crystal & symmetry & system & theory & remark & FWHM at 0 K of the luminescence from electron capture by a centre of charge -1 [eV] & emission bandwidth at 0 K for hole capture by a center of charge -2 [eV] \\
\hline
4H-SiC & P6$_3$mc & complex of a titanium dopant on a silicon site and a silicon vacancy (Ti$_{\mathrm{Si}}$–V$_{\mathrm{Si}}$), Si_h–Si_k site pair, M(q = -1) = 3 μ_B, M(q = -2) = 2 μ_B & r²SCAN & the same atoms are lower as another defect; the spin is unsure; such values missed their lab check & 0.31 & 0.35 \\